compound & symmetry & functional & density of electronic states g(E) within roughly 0.2 eV on either side of the Fermi level [states/eV per atom] \\
\hline
N4 Nb1 Ti1 Zr2 & P4mm & hybrid DFT (HSE06) & 0.320 \\